{"compound": "Pd4GeSi3", "space_group": "Pm, No. 6", "method": "PET-MAD-S 1.6 (machine-learned potential)", "bulk modulus [GPa]": 140}
{"compound": "ScHO2", "space_group": "Cmc2_1, No. 36", "method": "r2SCAN+D3(BJ)", "lattice constant a [Å]": 3.249, "lattice constant b [Å]": 12.78, "lattice constant c [Å]": 4.033}
{"compound": "Si2N2O", "system": "(110) film, about 9 Å thick", "method": "PBEsol", "ionization energy [eV]": 6.74}
{"compound": "CdSnSb2", "space_group": "R3m", "system": "neutral Cd-on-Sb antisite (next to 3 Cd and 1 Sn), 28-atom cell, from the pure elements", "method": "PBE", "remark": "doubtful: it includes the strain energy of another functional's geometry", "defect formation energy [eV]": 0.65}
{"compound": "CrFeO3", "space_group": "R-3, No. 148", "system": "Co_Fe center, 1 out of 8", "method": "PBE", "net spin moment of the cell [μB]": 15, "largest spin moment on one atom [μB]": 3.509}
{"compound": "Sn6Ge8SiC5", "space_group": "Pm, No. 6", "method": "LDA", "energy of mixing from Sn3Ge4Si3 and Sn3Ge4C3 in the R3m structure [meV/atom]": 59.20}
{"compound": "SnSi3", "space_group": "P3m1", "system": "(11-20) surface, 12.2 Å film, hydrogen-capped", "method": "HSE06", "ionization energy [eV]": 4.76}
{"compound": "IrPtO4", "space_group": "P-42_1m, No. 113", "method": "SevenNet-0 (machine-learned potential)", "elastic constant C44 [GPa]": 52.72}